DFT results

[binary-encounter-Bethe (BEB) theory on Hartree-Fock orbitals with an ωB97M-V threshold] gaseous Cu(OH)(Me-amd), name: (N,N'-dimethylacetamidinato)(hydroxo)copper (remark: not checked against measurements; Hartree-Fock's electronic state may differ from DFT's): electron-impact ionization rate coefficient (Maxwellian electrons, kT = 2 eV) = 5.6e-16 m³/s, electron-impact ionization rate coefficient (Maxwellian electrons, kT = 3 eV) = 3.6e-15 m³/s, electron-impact ionization rate coefficient (Maxwellian electrons, kT = 5 eV) = 2.1e-14 m³/s, electron-impact ionization rate coefficient (Maxwellian electrons, kT = 10 eV) = 1.1e-13 m³/s
[DD-RSH-CAM] ZrO2 [Pca21], interstitial Ti (remark: a lower state may be missing; less sure for a partly filled d or f shell; a charge may not be stable; this method missed its lab check): transition level above valence band (+2/+1) = 5.07 eV, transition level below conduction band (+2/+1) = 1.40 eV, transition level above valence band (+1/0) = 5.17 eV, transition level below conduction band (+1/0) = 1.30 eV
[RPBE on rescaled r2SCAN geometries] iridium oxide [P4₂/mnm], H trapped at a vacancy of Ir, H at a site neighboring 1 O (remark: not checked against measurements): binding energy of interstitial H to the vacancy (positive if they attract, without zero-point energy) = 1.59 eV, binding energy of interstitial H to the vacancy (positive if they attract, with zero-point energy from r2SCAN) = 1.63 eV
[B2GP-PLYP-D3(BJ)//ωB97X-D3(BJ)] gaseous Ir(PH3)⁻, triplet, anion of: (phosphine)iridium (remark: the singlet is spin-contaminated, so the true gap is probably about twice this; a ground state's spin is unsure): electronic energy of the singlet relative to the triplet = 0.08 eV
[DFT (LDA)] anatase TiO₂:Lu,Ta (1 Lu and 1 Ta at Ti sites, 8-formula-unit cell), lowest-energy configuration found, relaxed to zero stress, space group P4̄, parent anatase axes with a ≤ b (remark: not checked against measurements; functionals disagree on whether it's polar; includes local shifts around the defects): ionic polarization from formal charges = 0.0 μC/cm²
[PBE0-D3(BJ)//ωB97X-D3(BJ)] gas-phase dissociative electron attachment e⁻ + HfF(NMe2)3 → HfF(NMe2)2⁻ + NMe2 (remark: not checked against measurements): thermochemical threshold energy at 0 K = 3.62 eV
[LAK on r2SCAN geometries] amorphous 4:2:3 indium-gallium-zinc oxide, Ga atom (bonded to 5 O; 3.25 Å from the defect) at an O vacancy holding one H (charge +1; as H on metal; the missing O was bonded to 2 In and 1 Ga; nearest metals Ga at 1.7 Å, In at 2.2 Å, In at 2.3 Å, Zn at 2.7 Å and Zn at 3.5 Å) (remark: such values missed their lab check; a learned potential made the glass): quadrupole coupling C_Q of ⁷¹Ga = 10.3 MHz
[B3LYP-D4/C-PCM] aqueous cleavage of the Al-O bond of [AlF2(H2O)3-OH2]⁺ by water, aqua ligand exchange, in pure water, 3 extra water molecules treated explicitly (remark: this method missed its lab check; ωB97M-V's barriers on metals are below measured ones): Gibbs energy rise at 25 °C (between the two points that set ωB97M-V's barrier) = 25.7 kJ/mol
[rev-vdW-DF2 on r2SCAN+rVV10 geometries] Si₂₂C₂₂O₃₃H₆₆ supercell representing low-k OSG (SiCOH) with one terminal methyl per Si, reaction Si-O + H2 → Si-H + H-O of one molecule with one Si-O bond, one bond selected for low ETS, r = 1.64 Å, θ(Si–O–Si) = 137°, nearest neighbors of attacked Si: 2 O and 2 C, of leaving O: 2 Si (remark: not checked against measurements; the glass is a bond-switching model): energy of the molecule beside the bond before it reacts (relative to the free gas and the empty glass) = -0.02 eV
[DFT-r2SCAN] zinc oxide, tin–copper defect pair (Sn_Zn–Cu_Zn), in the q = +1 charge state: Bader charge of Zn (one atom 3.7 Å from the defect's centre) = 1.27 e, Bader charge of Zn (mean over 2 atoms 3.9 Å from the defect's centre) = 1.27 e, Bader charge of Zn (mean over 2 atoms 4.0 Å from the defect's centre) = 1.27 e, Bader charge of Zn (mean over 2 atoms 4.3 Å from the defect's centre) = 1.27 e, Bader charge of O (one atom 4.3 Å from the defect's centre) = -1.27 e, Bader charge of Zn (mean over 2 atoms 4.7 Å from the defect's centre) = 1.28 e
[r2SCAN+rVV10] α-cristobalite SiO2(101) with 4.9 single silanols per nm², Mo atom (in ClMoO2; bonded to 2 O and Cl, and to O of the surface) of the adsorbed product of the step O-SiMe3* + MoO2Cl2 → O-MoO2Cl* + SiMe3Cl (earlier: SiMe3(NMe2) binds at O-H and loses NMe2 as HNMe2), coverage 0.61 per nm² (remark: the product may have lower forms): shortest bond length Mo-O = 1.67 Å, longest bond length Mo-O = 1.70 Å, bond length Mo-Cl = 2.28 Å, bond length Mo-O (to the surface) = 1.86 Å, height above the adsorbate-free surface's top heavy atom = 1.4 Å
[rev-vdW-DF2] a layer of atomic F on the Ir(111) surface, 10.3 F atoms/nm² (remark: this method missed its lab check on pure metals): mean adsorption energy per F atom (F taken from gaseous HF minus ½ H2, negative if exothermic) = 0.27 eV
[r2SCAN+rVV10] bare (111) slab of bixbyite-phase In₂O₃, surface O atom (bonded to 3 In; 0.4 Å below the surface's top heavy atom; one of 3 alike): shortest bond length O-In = 2.10 Å, longest bond length O-In = 2.15 Å
[HSE06 (partly with r2SCAN force constants) + T-matrix and Boltzmann transport] cubic diamond (carbon), substitutional palladium, q = -1, S = 3/2, without phonon–carrier scattering, n_def = 1×10²⁰ cm⁻³ (remark: the same calculation in r2SCAN missed its lab check on dopants that give free carriers; leaves out scattering by the defect's spin or reorientation; from a small supercell, whose images affect the defect strongly): lattice thermal conductivity at 200 K = 743 W/(m K), lattice thermal conductivity at 400 K = 507 W/(m K), lattice thermal conductivity at 600 K = 451 W/(m K)
[ωB97M-V/SMD//B3LYP-D4] third transition state in the aqueous cleavage of the Si-O bond of Si(NH2)(OH)2-OSiH3 (a cluster model of silicon oxynitride) by water (helped by H3PO4), 3 further explicit waters, etchant at 1 mol/L, associative path; at this point: H transfer: Si-O Wiberg bond order (bond to the leaving group) = 0.44, intrinsic atomic orbital charge on the central Si = 1.85 e, intrinsic atomic orbital charge on the leaving O = -0.89 e
[PBEsol + Landauer transport] H interstitial at the asymmetric Σ75 (3 4̄ 0)/(2 1̄1 10) grain boundary in bcc Mo (52.2°), site ranked 107 of 210 by stability with a machine-learned interatomic potential (1 = most stable), 0.67 solute atoms/nm² (remark: the same calculation in r2SCAN missed its lab check on pure metals' clean boundaries): specific resistance added to the clean boundary's = 0.011 fΩ m², specific resistance = 0.917 fΩ m², mean electron reflection probability (incident from the (3 -4 0) grain) = 53.1 %, mean electron reflection probability (incident from the (2 -11 10) grain) = 52.4 %, Landauer conductance per area = 0.5750 ×10¹⁵ S/m²
[B3LYP-D4/C-PCM with no outer waters] [In(S₂O₃)(H₂O)₅]+ in water, octahedral, singlet, ligand bound by 1 S; ligand, in any protonation state: thiosulfate: bond length from In to the ligand's S = 2.487 Å, shortest bond length from In to water = 2.231 Å, longest bond length from In to water = 2.254 Å
[RPBE ΔSCF on r2SCAN+rVV10 geometries] adsorbate-free Ru (0001) facet, O atom (bonded to H and C, and to Ru of the surface) of intact adsorbed MeOH, surface concentration Γ = 0.99 nm⁻² (remark: not checked against measurements): core-level O 1s binding-energy shift (relative to O bonded to H and C in gaseous MeOH, after adding the adsorbate-free surface's work function) = -1.16 eV
[r2SCAN+rVV10] pseudomorphic Zn on clean TiN(100), 2 atomic layers thick: work function = 4.36 eV, shortest distance from the first layer to substrate N = 2.13 Å, Bader charge per atom of the first layer = 0.07 e, magnitude of the top layer's Hirshfeld spin moment per atom = 0.00 μB
[PBEsol on HSE06 geometries] 4H-SiC [P63mc], Fe on Si's site, 4H polytype, charge 0, spin 2, on the hexagonal site of Si, about Cs symmetry, nucleus: Fe with 4 C at 1.98 Å, part of the defect and with the most spin (remark: transition-metal guests' couplings missed their lab check; the orbital term is left out, and may be large): isotropic ⁵⁷Fe hyperfine coupling a = -7.59 MHz, axial ⁵⁷Fe hyperfine coupling b (A∥ = a + 2b) = -2.22 MHz
[RPBE//rev-vdW-DF2] reaction Co(Me-amd)* → Co(CH3NC(CH3)NCH2)* + H* on Co(0001), Me-amd: N,N'-dimethylacetamidinate (remark: this method puts whole depositions too far uphill): reaction energy (each species adsorbed separately) = -0.41 eV
[ωB97X-D3(BJ)] gaseous HfF4(SMe2)⁺, doublet, in loosely held pieces, cation of: (dimethyl sulfide)tetrafluorohafnium: zero-point energy = 2.285 eV
[RPBE//r2SCAN+rVV10] bulk MnCl2 [R-3m], etch reaction MnCl2(s) + 2 NH3(g) → MnCl2(NH3)2(g) (remark: only r2SCAN+rVV10 has a lab check's verdict): overall reaction energy per atom removed = -0.54 eV
[HSE06 on r2SCAN geometries] amorphous 4:1:1 indium-gallium-zinc oxide, In atom (bonded to 6 O; 3.63 Å from the defect) at interstitial H (charge +1; as a hydroxyl; nearest metals In at 2.6 Å, In at 2.6 Å, In at 2.7 Å, In at 3.2 Å and In at 3.5 Å) (remark: such values missed their lab check, which had only other elements; a learned potential made the glass; the structure isn't a minimum in HSE06): quadrupole coupling C_Q of ¹¹⁵In = 168 MHz